DFT results

Th6AsS4 (space group C2/m, monoclinic) by r2SCAN => volume per atom 25.8 A^3/atom